First-principles data

Q: What does G0W0 from r²SCAN + r²SCAN relaxation energies give for a chlorine interstitial defect (Cl(i)) in sinoite (Si2ON2) (remark: a lower state may be missing; the host's gap may be too narrow; not converged with the cell's size; not checked against measurements)?
A: The (+/0) defect level above the top of the valence band is 1.93 eV and the (0/-) defect level above the top of the valence band is 2.27 eV.

Q: What does dielectric-dependent range-separated hybrid r²SCAN give for S_Sn in free-standing puckered monolayer SnS (remark: the same atoms are lower as another defect; an unsure charge correction; such values missed their lab check)?
A: The (0/2-) defect level above the top of the valence band is 1.45 eV, the (0/2-) defect level below the bottom of the conduction band is 1.64 eV and the ε(0/-2) vs. vacuum is -4.22 eV.

Q: What does DD-RSH-CAM give for yttrium-site carbon (CY) in YAG (Y3Al5O12) (remark: the carriers may be the host's own; a charge may not be stable; the host's gap may be too wide; this method missed its lab check)?
A: The (2-/3-) defect level above the top of the valence band is 7.31 eV and the (2-/3-) defect level below the bottom of the conduction band is 0.78 eV.

Q: What does HSE06 give for N on O's site next to interstitial Li in monoclinic HfO2 in P21/c (in its lowest form at each charge) (remark: the pair may not be bound; its two charges lie on unlike sites or axes; not checked against measurements)?
A: The (2+/0) defect level above the top of the valence band is 1.45 eV, the rate of change with pressure of E_T − E_V for the (+2/0) level is -6 meV/GPa and the pressure coefficient of the depth of the (+2/0) charge transition level below the conduction band edge is 6 meV/GPa.

Q: What does G0W0 from r²SCAN + r²SCAN relaxation energies give for P on F's site in CaF2 in Fm-3m (remark: an unsure finite-size correction; the host's gap may be too narrow; not converged with the cell's size; not checked against measurements)?
A: The (4+/2+) defect level above the top of the valence band is 5.12 eV.

Q: What does HSE06 give for fluorine-site arsenic (AsF) in rhombohedral YOF in R-3m, no. 166 (remark: a charge may not be stable; the host's gap may be too narrow)?
A: The (2+/+) defect level above the top of the valence band is 3.22 eV, the (2+/+) defect level below the bottom of the conduction band is 3.41 eV, the (+/0) defect level above the top of the valence band is 3.44 eV and the (+/0) defect level below the bottom of the conduction band is 3.19 eV.

Q: What does HSE06 give for a chlorine interstitial defect (Cl(i)) in hexagonal BN (remark: a lower state may be missing; the host's gap may be too narrow; this method missed its lab check)?
A: The (+/0) defect level above the top of the valence band is 1.28 eV, the (+/0) defect level below the bottom of the conduction band is 4.23 eV, the (0/-) defect level above the top of the valence band is 1.82 eV and the (0/-) defect level below the bottom of the conduction band is 3.70 eV.

Q: What does PBEsol on r²SCAN geometries give for Zn interstitial in a-LaAlO3 (lowest-energy site per supercell, averaged over supercells) (remark: not checked against measurements; a learned potential made the glass)?
A: The (2+/0) defect level above the top of the valence band is 2.64 eV.

Q: What does r²SCAN+rVV10 with spin–orbit coupling give for Co substituting for S in free-standing monolayer 2H-MoS2 (remark: such values missed their lab check)?
A: The (+/0) defect level above the top of the valence band is 0.43 eV, the (+/0) defect level below the bottom of the conduction band is 1.30 eV, the ε(+1/0) vs. vacuum is -5.70 eV, the (0/-) defect level above the top of the valence band is 1.69 eV, the (0/-) defect level below the bottom of the conduction band is 0.04 eV and the ε(0/-1) vs. vacuum is -4.44 eV.

Q: What does r²SCAN+rVV10 give for Mg on Si's site in free-standing monolayer MoSi2N4 (remark: an unsure charge correction; such values missed their lab check)?
A: The (-/2-) defect level above the top of the valence band is 1.17 eV, the (-/2-) defect level below the bottom of the conduction band is 0.74 eV and the ε(-1/-2) vs. vacuum is -4.30 eV.

Task: estimate the r²SCAN with HSE06 band edges result for a boron interstitial defect (B(i)) in ordered Sc0.125Al0.875N in Cm, no. 8 (alloy with an ordered atomic arrangement) (remark: a lower state may be missing; a charge may not be stable; an unsure finite-size correction; the host's gap may be too narrow).
Answer: (2-/3-) defect level above the top of the valence band 5.12 eV and (2-/3-) defect level below the bottom of the conduction band 0.23 eV

Task: estimate the HSE06 result for oxygen-site boron (BO) in A-La2O3 (1a site, nearest neighbours 6 La + 6 O, d_avg = 2.94 Å) (remark: r2SCAN misplaces the host's 4f levels; an unsure finite-size correction; the host's gap may be too narrow).
Answer: (5+/3+) defect level above the top of the valence band 3.52 eV and (5+/3+) defect level below the bottom of the conduction band 1.75 eV

In experiments on GaN (P63mc), the defect level above the valence band is 0.19 eV (for Si, acceptor) and the defect level above the valence band is 0.224 eV (for Si, acceptor on N site, low concentration).
Task: estimate the DD-r²SCAN result for nitrogen-site silicon (SiN) in hexagonal GaN (total magnetization (μB): 1 for q = 0, 0 for q = -1).
Answer: (0/-) defect level above the top of the valence band 1.99 eV and (0/-) defect level below the bottom of the conduction band 1.70 eV

Task: estimate the r²SCAN result for a vacancy of Si in ZrSiO4 in I41/amd (in its lowest form at each charge) (remark: a doubtful state; not checked against measurements).
Answer: (-/4-) defect level above the top of the valence band 2.05 eV, rate of change with pressure of E_T − E_V for the (-1/-4) level 22 meV/GPa and pressure coefficient of the depth of the (-1/-4) charge transition level below the conduction band edge 6 meV/GPa

Task: estimate the r²SCAN result for Be on In's site in bixbyite In2O3 in Ia-3 (on the In site with 6 O neighbours at a mean 2.19 Å, net spin 2 μB at charge +1 and 1 μB at charge 0) (remark: the same atoms are lower as another defect; this method missed its lab check).
Answer: (+/0) defect level above the top of the valence band 0.26 eV and (+/0) defect level below the bottom of the conduction band 1.41 eV

Q: What does DD-r²SCAN give for a nitrogen interstitial defect (N(i)) in monoclinic Ga2O3 (lowest-energy configuration for each charge state) (remark: not checked against measurements)?
A: The (+/0) defect level above the top of the valence band is 2.86 eV, the rate of change with pressure of E_T − E_V for the (+1/0) level is -6 meV/GPa and the pressure coefficient of the depth of the (+1/0) charge transition level below the conduction band edge is 51 meV/GPa.

Q: What does rev-vdW-DF2 give for Cl substitutional at the Te site of freestanding single-layer GaTe (remark: such values missed their lab check)?
A: The (+/0) defect level above the top of the valence band is 1.08 eV, the (+/0) defect level below the bottom of the conduction band is 0.37 eV, the ε(+1/0) vs. vacuum is -4.42 eV, the (0/-) defect level above the top of the valence band is 1.23 eV, the (0/-) defect level below the bottom of the conduction band is 0.22 eV and the ε(0/-1) vs. vacuum is -4.26 eV.

Task: estimate the DD-r²SCAN result for a complex of a vacant aluminum site and aluminum-site beryllium (VAl–BeAl) in w-AlN (total magnetization (μB): 0 for q = 0, 1 for q = -1) (remark: the spin is unsure; may be a broken-symmetry spin state).
Answer: (0/-) defect level above the top of the valence band 2.13 eV and (0/-) defect level below the bottom of the conduction band 4.52 eV

Q: What does rev-vdW-DF2 give for two adjacent S vacancies on the same face of suspended single-layer 1T-SnS2 (remark: such values missed their lab check)?
A: The (-/2-) defect level above the top of the valence band is 2.17 eV, the (-/2-) defect level below the bottom of the conduction band is -0.69 eV and the ε(-1/-2) vs. vacuum is -4.77 eV.

When Si (Fd-3m) is measured, the defect level above the valence band is 0.2 eV (for Cu, acceptor, defect configuration uncertain, Hall effect or DLTS) and the defect level above the valence band is 0.49 eV (for Cu, deep acceptor).
Q: What does HISS give for substitutional copper (CuSi) in c-Si (total magnetization (μB): 1 for q = 0, 0 for q = -1) (remark: the spin is unsure; this method missed its lab check)?
A: The (0/-) defect level above the top of the valence band is 0.69 eV and the (0/-) defect level below the bottom of the conduction band is 0.74 eV.

Q: What does r²SCAN+rVV10 with spin–orbit coupling give for Sb_Ge in free-standing puckered monolayer GeS (remark: such values missed their lab check)?
A: The (+/0) defect level above the top of the valence band is 1.02 eV, the (+/0) defect level below the bottom of the conduction band is 0.94 eV, the ε(+1/0) vs. vacuum is -4.32 eV, the (0/-) defect level above the top of the valence band is 1.50 eV, the (0/-) defect level below the bottom of the conduction band is 0.45 eV and the ε(0/-1) vs. vacuum is -3.83 eV.

Task: estimate the DD-r²SCAN result for a hydrogen interstitial defect (H(i)) in β-Si3N4 (M_tot = 0 μ_B at q = +1, M_tot = 1 μ_B at q = 0, metastable state at q = 0) (remark: one charge is never the lowest (negative U)).
Answer: (+/0) defect level above the top of the valence band 5.85 eV and (+/0) defect level below the bottom of the conduction band 1.10 eV

Task: estimate the G0W0 from r²SCAN + r²SCAN relaxation energies result for indium-site carbon (CIn) in ordered In0.125Al0.875N in Cm, no. 8 (alloy with an ordered atomic arrangement) (remark: a charge may not be stable; the host's gap may be too narrow; not converged with the cell's size; not checked against measurements).
Answer: (0/-) defect level above the top of the valence band 4.17 eV

Task: estimate the HSE06 result for a ruthenium interstitial defect (Ru(i)) in trigonal LiNbO3 (remark: a lower state may be missing; less sure for a partly filled d or f shell; the host's gap is unsure; the guest may have taken a host atom's site; this method missed its lab check).
Answer: (5+/4+) defect level above the top of the valence band 1.92 eV, (5+/4+) defect level below the bottom of the conduction band 3.31 eV, (4+/3+) defect level above the top of the valence band 2.67 eV, (4+/3+) defect level below the bottom of the conduction band 2.56 eV, (3+/2+) defect level above the top of the valence band 2.96 eV and (3+/2+) defect level below the bottom of the conduction band 2.27 eV

Q: What does rev-vdW-DF2 give for Cr substituting for W in free-standing monolayer 2H-WS2 (remark: such values missed their lab check)?
A: The (0/-) defect level above the top of the valence band is 1.91 eV, the (0/-) defect level below the bottom of the conduction band is -0.04 eV and the ε(0/-1) vs. vacuum is -4.02 eV.

Task: estimate the dielectric-dependent range-separated hybrid r²SCAN result for W-site vacancy in a freestanding trigonal-prismatic (2H) WTe2 monolayer (remark: the defect holds the carrier little better than the perfect sheet does; a charge is only barely stable; such values missed their lab check).
Answer: (-/2-) defect level above the top of the valence band 1.85 eV, (-/2-) defect level below the bottom of the conduction band 0.05 eV and ε(-1/-2) vs. vacuum -3.35 eV

Task: estimate the DD-r²SCAN result for oxygen-site phosphorus (PO) in α-quartz SiO2 (M_tot = 1 μ_B at q = +2, M_tot = 2 μ_B at q = +1, metastable state at q = +1) (remark: it has rearranged away from the named sites).
Answer: (2+/+) defect level above the top of the valence band 3.79 eV and (2+/+) defect level below the bottom of the conduction band 6.79 eV

Q: What does G0W0 from r²SCAN + r²SCAN relaxation energies give for interstitial Cr in C in Fd-3m (remark: a lower state may be missing; less sure for a partly filled d or f shell; the host's gap may be too narrow; not converged with the cell's size; not checked against measurements)?
A: The (+/0) defect level above the top of the valence band is 1.53 eV and the (0/-) defect level above the top of the valence band is 4.09 eV.

Task: estimate the r²SCAN result for oxygen-site nitrogen (NO) in bixbyite Sc2O3 (lowest-energy configuration for each charge state) (remark: not checked against measurements).
Answer: (2+/0) defect level above the top of the valence band 1.03 eV, rate of change with pressure of E_T − E_V for the (+2/0) level -10 meV/GPa and pressure coefficient of the depth of the (+2/0) charge transition level below the conduction band edge 18 meV/GPa

As measured, Ge (Fd-3m) has a defect level below the conduction band of 0.3 eV (for Te, double donor, deeper level), a defect level below the conduction band of 0.3 eV (for Te, donor, second of two levels), a defect level below the conduction band of 0.3 eV (for Te, 300 K, donor) and a defect level below the conduction band of 300 meV (for Te, substitutional donor).
Task: estimate the DD-RSH-CAM result for substitutional tellurium (TeGe) in diamond-cubic Ge (remark: an unsure finite-size correction; spin-orbit coupling matters here, and is left out; a charge may not be stable; this method missed its lab check).
Answer: (2+/+) defect level above the top of the valence band 0.45 eV, (2+/+) defect level below the bottom of the conduction band 0.26 eV, (+/0) defect level above the top of the valence band 0.63 eV and (+/0) defect level below the bottom of the conduction band 0.08 eV

Task: estimate the HSE06 result for W adatom on a freestanding 2H-WSe2 monolayer (remark: the same atoms are lower as another defect; such values missed their lab check).
Answer: (2+/+) defect level above the top of the valence band -0.42 eV, (2+/+) defect level below the bottom of the conduction band 2.50 eV, ε(+2/+1) vs. vacuum -5.90 eV, (+/0) defect level above the top of the valence band 0.54 eV, (+/0) defect level below the bottom of the conduction band 1.54 eV and ε(+1/0) vs. vacuum -4.94 eV

Task: estimate the r²SCAN+rVV10 with spin–orbit coupling result for Bi substitutional at the Ga site of freestanding single-layer GaSe (remark: such values missed their lab check).
Answer: (0/-) defect level above the top of the valence band 2.09 eV, (0/-) defect level below the bottom of the conduction band 0.47 eV, ε(0/-1) vs. vacuum -3.96 eV, (-/2-) defect level above the top of the valence band 2.86 eV, (-/2-) defect level below the bottom of the conduction band -0.29 eV and ε(-1/-2) vs. vacuum -3.20 eV